Computed values

PBE run on Bi8Se3S [P3m1], +1.6% uniaxial strain along [0001] finished: mean strain normal to the load axis = -0.452 %
PBEsol run on Zr3Cu4Ge2 [P-62m], +2% uniaxial strain along [1-100] finished: mean strain normal to the load axis = -0.594 %
r2SCAN run on Li13Sn5 [P-3m1], uniaxial strain ε = +1.6% along [1-100] finished: mean strain normal to the load axis = -0.228 %
PBE run on ordered In0.25Ga0.5Al0.25As [R3m], uniaxial strain ε = -3% along [0001] finished: mean strain normal to the load axis = 0.657 %